uncovered Cu(111) compared with a SiOCH surrogate, methylated amorphous SiO2 carrying 2.8 Si-bound CH3 and 1.4 OH per nm², initial uptake of bis(N,N'-diisopropylacetamidinato)manganese with no inhibitor, precursor gas at 10 Pa / transition-state theory on r2SCAN+rVV10 (no better than guessing on published processes) (remark: this method missed its lab check on sticking probabilities; first steps on ideal surfaces, not a film's selectivity; one patch of a glass that a learned potential made; the slab may have a lower form; this approach missed its lab check on selectivity; uptake on Cu(111) may be too high; uptake on SiOCH may be too high) / log10 of the uptake rate on Cu(111) over that on SiOCH (150 °C) 0.0 / log10 of the uptake rate on Cu(111) over that on SiOCH (250 °C) 0.0 / log10 of the uptake rate on Cu(111) over that on SiOCH (350 °C) 0.0